{"compound": "orthorhombic NbSrO3", "method": "DFT (r2SCAN)", "width of the transparency window above the lowest plasmon [eV]": 2.72, "width of the photon-energy range with indefinite permittivity [eV]": 0.00, "CIELAB chroma": 88, "CIELAB L*": 62, "color coordinate a*": 48, "CIE b*": 73}
{"compound": "monoclinic CdSb2S3I2", "space_group": "C2/m", "method": "r2SCAN+rVV10", "crystal density [g/cm3]": 4.95, "decomposition energy (negative if stable) [meV per atom]": 36, "cohesive energy [eV atom⁻¹]": 2.83}
{"compound": "tetragonal Ga2GeS", "space_group": "I-42d", "method": "DFT (r2SCAN)", "magnetic moment per atom [μB/atom]": 0.00}
{"compound": "hexagonal Sn5Hf3Sr", "space_group": "P6/mmm", "method": "DFT (r2SCAN)", "ω_max(Γ) without LO-TO splitting [cm^-1]": 211, "minimum optical vibrational frequency [cm^-1]": 44, "frequency of Sr vibrating in phase with its periodic images [cm^-1]": 63}